DFT results

Q: What does optB88-vdW//rev-vdW-DF2 give for the surface step CH3OH* + I* → CH3O* + HI* on the (321) face of molybdenum (remark: the same calculation in rev-vdW-DF2 missed its lab check)?
A: The activation barrier from the separately adsorbed reactants is 0.86 eV.

Task: estimate the r2SCAN+rVV10 result for one Kr atom in phosphosilicate glass (P/Si molar ratio 0.125, simulated as Si32P4O74) (most favorable site in one cell, center to nearest glass atom 3.29 Å before insertion, shortest contact after insertion 3.32 Å for Kr–O, no thermal motion) (remark: the glass is a bond-switching model).
Answer: Bader charge of Kr 0.01 e, largest displacement of an atom of the glass 0.03 Å and strain energy of the glass 0.00 eV

Q: What does CCSD(T)//ωB97X-D3(BJ) give for SiCl3⁻ formation through loss of neutral O2CH in DEA to gaseous SiCl3(O2CH) (remark: not checked against measurements)?
A: The thermochemical threshold energy at 0 K is 2.29 eV.

Q: What does DFT-r2SCAN give for the C-doped (11-23)[1-100] symmetric tilt GB in hcp Ru (solute at its minimum-energy site, area per solute 0.83 nm²)?
A: The shortest C-Ru distance from the solute is 1.99 Å, the Bader charge of the C solute is -0.81 e and the Voronoi volume of the C solute is 9.7 Å³.

Q: What does r2SCAN (VASP) give for interstitial H at the coherent twin boundary on (111) in aluminum in Fm-3m (most favorable bulk site taken as the zero of energy) (remark: not checked against measurements)?
A: The site energy (0.5 Å from the fault's middle, beside 3 Al) is -0.021 eV, the site energy (1.7 Å from the fault's middle, beside 4 Al) is 0.010 eV, the site energy (2.9 Å from the fault's middle, beside 4 Al) is -0.018 eV, the site energy (4.0 Å from the fault's middle, beside 4 Al) is -0.009 eV and the site energy (8.1 Å from the fault's middle, beside 6 Al) is 0.105 eV.

Q: What does DFT-r2SCAN give for O-vacancy defect near the interface of an amorphous SiO2 film on amorphous InGaZnO4 (at a depth of 1.5 Å in amorphous SiO2 from interface 2, 2-fold coordinated by Si) (remark: one site in one model; one charge is only metastable; includes a wider rearrangement of the stack; the carrier is trapped on other atoms nearby; a lower state of another sort isn't counted; not converged with the cell's size; the same calculation in HSE06 missed its lab check)?
A: The transition level above valence band of amorphous InGaZnO4 (+2/0) is 2.93 eV and the transition level above valence band of amorphous InGaZnO4 (+1/0) is 2.01 eV.

Q: What does r2SCAN+rVV10 give for tetrakis(ethylmethylamido)hafnium adsorbed on Cu2O(100) with 5.6 bridging OH per 100 Å² (model for the native oxide on copper) (simulation cell cross-section 1.43 nm²) (remark: not checked against measurements)?
A: The molecular adsorption energy (negative if bound) is -1.50 eV.

Q: What does B2GP-PLYP-D3(BJ)//ωB97X-D3(BJ) give for the gas-phase electron-impact dissociative ionization e + RuH2(PF3)2 → RuH(PF3)2⁺ + H + 2e (remark: not checked against measurements)?
A: The thermochemical threshold energy at 0 K is 10.02 eV.

Q: What does DFT-r2SCAN give for the 11 O atoms (those within 4 Å of the defect) at an O vacancy (charge 0; the missing O was bonded to 2 In and 1 Ga; nearest metals In at 1.5 Å, Ga at 1.7 Å, In at 2.5 Å, Zn at 3.2 Å and In at 3.5 Å) in a-InGaZnO4 at a low density of 5.53 g/cm³ (remark: not checked against measurements; a learned potential made the glass)?
A: The mean initial-state O 1s binding-energy shift (relative to the same atoms without the defect) is 0.01 eV.

Task: estimate the DD-PBE0 on HSE06 geometries result for a germanium atom occupying a silicon lattice site complexed with a boron atom occupying a silicon lattice site in alpha-quartz silica in P3221 (charge +1, spin 1, about C1 symmetry, nucleus: O with 1 B at 1.43 Å and 1 Ge at 1.79 Å, 2.49 Å from the atom with the most spin) (remark: HSE06, which gave the structure, may spread the hole too far).
Answer: isotropic ¹⁷O hyperfine coupling a -36.2 MHz, axial ¹⁷O hyperfine coupling b (A∥ = a + 2b) -34.1 MHz, quadrupole coupling eQVzz/h of ¹⁷O 7.05 MHz and net spin on the atom (in its Voronoi cell) 0.420 electrons

Q: What does RPBE//rev-vdW-DF2 give for the reaction SiCl2N(C(CH3)(NCH(CH3)2))(CH(CH3)2)* → SiClN(C(CH3)(NCH(CH3)2))(CH(CH3)2)* + Cl* on Si-terminated NiSi2(111) (remark: not checked against measurements)?
A: The reaction energy (each species adsorbed separately) is -0.42 eV.

Q: What does r2SCAN+rVV10 give for polar orthorhombic (Pca21) Hf0.5Zr0.5O2 with Lu on 12.5% of the cation sites and compensating vacancies on 3.12% of the O sites (stress-free, one quasi-random Hf14Zr14Lu4O62 cell, uniform polarization reversal with the polar and spacer layers swapping roles) (remark: not checked against measurements)?
A: The switching barrier is 40.2 meV per formula unit, the energy of the reversed state relative to the start, with the dopants left in place is 36.4 meV per formula unit and the spontaneous polarization (half the charge switched along c) is 41.7 μC/cm².

Task: estimate the rev-vdW-DF2//r2SCAN+rVV10 result for a neutral Pb atom on Si's site in Si(001)-2x1:Cl (periodic surface cell, 2.36 nm²) (remark: r2SCAN+rVV10 missed its lab check).
Answer: segregation energy from the ninth atomic layer to the top atomic layer (negative if favourable) -0.12 eV, segregation energy from the ninth atomic layer to the second atomic layer (negative if favourable) -0.23 eV, segregation energy from the ninth atomic layer to the third atomic layer (between the dimer rows) (negative if favourable) -0.25 eV, segregation energy from the ninth atomic layer to the third atomic layer (under a dimer row) (negative if favourable) -0.01 eV, segregation energy from the ninth atomic layer to the fourth atomic layer (between the dimer rows) (negative if favourable) -0.23 eV and segregation energy from the ninth atomic layer to the fourth atomic layer (under a dimer row) (negative if favourable) 0.14 eV

Task: estimate the harmonic transition-state theory on optB88-vdW//rev-vdW-DF2 result for the loss of one H atom from adsorbed CHCH(O)CHC to the Ir(111) surface, leaving CCHCH(C)O* and H* (remark: the same calculation in rev-vdW-DF2 missed its lab check on barriers).
Answer: log10 of the forward rate constant in s⁻¹ (200 °C) 6.9, log10 of the forward rate constant in s⁻¹ (300 °C) 8.1, log10 of the forward rate constant in s⁻¹ (400 °C) 8.8 and log10 of the backward rate constant in s⁻¹ (300 °C, per site at unit coverages) 7.6

Task: estimate the r2SCAN+rVV10 with PBEsol's Born charges and ε∞ result for yttrium- and vanadium-doped TiO2 anatase (1 Y and 1 V in place of titanium in 8 formula units) (clamped single-domain crystal at 0 K, lowest-energy atomic arrangement found, optimized at zero stress, space group Cm, referred to ideal anatase axes a ≤ b) (remark: this method missed its lab check; a very soft mode makes the permittivity uncertain along one axis; functionals disagree over twofold along one direction; functionals give different space groups; the cell is polar, so this may be a frozen ferroelectric's response).
Answer: mean static permittivity 112, static permittivity along a 263, static permittivity along b 52.8 and static permittivity along c 21.4

Q: What does DFT-r2SCAN give for an O atom (bonded to 1 In and 3 Zn; 3.79 Å from the defect) at interstitial H (charge -1; as a hydroxyl; nearest metals Zn at 2.3 Å, Zn at 2.4 Å, In at 2.5 Å, Zn at 2.8 Å and Zn at 3.1 Å) in amorphous In-Ga-Zn-O (In:Ga:Zn = 1:1:2) (remark: not checked against measurements; a learned potential made the glass; metals trap two of the electrons, and in HSE06 such forms are almost never as stable as charge +1; without the cell's charged background, about 0.2 eV higher per unit of positive charge; with the core hole its sign may differ)?
A: The initial-state O 1s binding-energy shift (relative to its element's mean in the defect-free film) is 0.48 eV and the initial-state O 1s binding-energy shift (relative to the same atom without the defect) is 0.04 eV.

Q: What does DFT-r2SCAN give for an interstitial fluorine atom complexed with arsenic on a lattice site in diamond cubic silicon in Fd-3m (charge 0, C3v symmetry, atom: the defect's F, with 1 Si as neighbours)?
A: The on-site force constant (stiffest axis, with all other atoms held) is 12.0 eV/Å², the on-site force constant (middle axis, with all other atoms held) is 4.61 eV/Å² and the on-site force constant (softest axis, with all other atoms held) is 4.54 eV/Å².

Q: What does ωB97X-D3(BJ) give for the gas-phase ligand exchange MoH2Cp2 + Al(CH3)3 → MoH2(CH3)Cp + Al(CH3)2Cp?
A: The Mo-C distance (reacting bond in the first reactant) is 2.22 Å, the Mo-C Mayer bond order (reacting bond in the first reactant) is 2.41, the Hirshfeld charge on the Mo in the first reactant is 0.35 e, the Al-C distance (reacting bond in the second reactant) is 1.96 Å, the Al-C Mayer bond order (reacting bond in the second reactant) is 1.05 and the Hirshfeld charge on the Al in the second reactant is 0.59 e.

Task: estimate the DFT-r2SCAN result for a free-standing 1.14 nm thick (100) film of rhodium in Fm-3m (6 atomic layers thick, top surface covered by an ordered oxygen overlayer at 6.9 atoms nm⁻²) (remark: this method missed its lab check on elements' work functions).
Answer: work function (mean of the top and bottom faces) 5.46 eV

Task: estimate the harmonic transition-state theory on optB88-vdW//rev-vdW-DF2 result for breakdown of Ir(PF3)3 already adsorbed on Al/Ir-terminated IrAl(110) into Ir(PF3)2* and PF3* (remark: the same calculation in rev-vdW-DF2 missed its lab check on barriers; a lower path, on which other bonds change too, may exist).
Answer: log10 of the forward rate constant in s⁻¹ (200 °C) 7.3, log10 of the forward rate constant in s⁻¹ (300 °C) 8.4, log10 of the forward rate constant in s⁻¹ (400 °C) 9.3 and log10 of the backward rate constant in s⁻¹ (300 °C, per site at unit coverages) 0.2

Task: estimate the rev-vdW-DF2 result for the band of the antisymmetric N-H stretch of weakly hydrogen-bonded NH2 bonded to Si (2 modes per cell) at the reacting site after the step N-H* + Si(nPr)Cl3 → N-Si(nPr)Cl2* + HCl on β-Si3N4(0001) with 6.0 NH2 and 6.0 NH per nm² (1.5 nm² cell) (remark: the product may have lower forms).
Answer: mean length of the stretching bonds 1.020 Å

Task: estimate the HSE06 on r2SCAN geometries result for an O atom (bonded to 2 In and 2 Zn; 3.23 Å from the defect) at an O vacancy holding one H (charge +1; as H on metal; the missing O was bonded to 3 In and 1 Zn; nearest metals In at 2.0 Å, In at 2.3 Å, In at 2.5 Å, Zn at 2.6 Å and Zn at 2.6 Å) in amorphous ternary oxide containing indium and zinc in a mole ratio of 1 to 1 (remark: such values missed their lab check; a learned potential made the glass).
Answer: quadrupole coupling C_Q of ¹⁷O -2.22 MHz

Q: What does r2SCAN with HSE06 band edges give for a rhodium atom occupying a silicon lattice site in sinoite (disilicon dinitride oxide)?
A: The zero phonon line (electron capture at charge 0) is 3.55 eV, the relaxation energy (electron capture at charge 0) is 0.91 eV, the mean phonon energy (electron capture at charge 0) is 82 meV, the classical barrier to nonradiative capture (electron capture at charge 0) is 1.93 eV and the emission width at 300 K (electron capture at charge 0) is 0.67 eV.

Q: What does RPBE at r2SCAN's lattice give for C on O's site next to interstitial H in monoclinic HfO2 in P21/c (charge +3, at a 3-fold site of O, C1 symmetry)?
A: The bond length C-H (at the defect) is 1.087 Å.

Task: estimate the PBE0-D3(BJ)//ωB97X-D3(BJ) result for Pt(CO)2⁻ formation through loss of neutral PH3 in DEA to gaseous Pt(CO)2(PH3) (remark: not checked against measurements).
Answer: thermochemical threshold energy at 0 K -0.06 eV

Task: estimate the LAK + Boltzmann transport with a constant relaxation time result for SrPtIn4 in Cmcm (r2SCAN structure, axes a < c < b) (remark: the same calculation in r2SCAN missed its lab check on Hall coefficients for a constant mean free path; a component's sign depends on the scattering that is assumed).
Answer: ordinary weak-field Hall coefficient at 295 K (negative if electron-like) (field along a) 1.31 ×10⁻¹⁰ m³/C, ordinary weak-field Hall coefficient at 295 K (negative if electron-like) (field along b) -0.282 ×10⁻¹⁰ m³/C, ordinary weak-field Hall coefficient at 295 K (negative if electron-like) (field along c) 2.59 ×10⁻¹⁰ m³/C and ordinary weak-field Hall coefficient at 295 K (negative if electron-like) (averaged over directions) 1.20 ×10⁻¹⁰ m³/C

Q: What does ωB97M-V/SMD//B3LYP-D4 with no outer waters give for [Ru(NH3)(H2O)5]²⁺ in aqueous solution (oct., spin mult. 1)?
A: The HOMO energy is -8.259 eV, the LUMO energy (may be a diffuse state) is 0.355 eV, the continuum solvation energy is -887.2 kJ/mol and the dipole moment (about the center of mass) is 0.39 D.

Task: estimate the r2SCAN+rVV10 result for titanium-doped HfO2 in the polar Pca2_1 phase, Ti on 6.25% of cation sites (film orientation (001), biaxial strain -1%, one Hf30Ti2O64 SQS, switching path: uniform, via Pbcm, oxygen through the cation planes).
Answer: mean travel of the anions relative to the cations 0.678 Å and effective charge of an anion over its travel -2.01 e

Task: estimate the DFT-r2SCAN result for cobalt disilicide in Fm-3m (fluorite structure, uniaxial tension along [111], all other stress components relaxed) (remark: the structure may change to another form before the highest stress; past the first instability in r2SCAN).
Answer: strain energy (at 25% tensile strain) 336.5 meV/atom, strain energy (at 27.5% tensile strain) 398.3 meV/atom, strain energy (at 30% tensile strain) 462.3 meV/atom, strain energy (at 32.5% tensile strain) 527.6 meV/atom, strain energy (at 35% tensile strain) 592.6 meV/atom and strain energy (at 37.5% tensile strain) 654.7 meV/atom

Task: estimate the HSE06-D3//r2SCAN+rVV10 result for SiMe3Cl adsorbed on a free monolayer of WS2 (molecularly adsorbed at 0.72 per nm²) (remark: not checked against measurements).
Answer: adsorption energy (negative if bound) -0.60 eV

Q: What does RPBE//r2SCAN+rVV10 give for the reaction InH2* + F* + SiH4(g) → InH3* + SiH3F(g) at a top In atom (originally bonded to 6 F) on (01-12) surface of InF3 (1.17 nm^2 surface supercell) (remark: not checked against measurements; a state may be metastable)?
A: The reaction energy of the ligand's uptake is -0.25 eV.

Task: estimate the ωB97X-D3(BJ) result for gaseous S(O)H⁺ (singlet, cation of: hydridooxosulfur).
Answer: S-O distance 1.429 Å, S-H distance 1.385 Å and H-S-O angle 104 degrees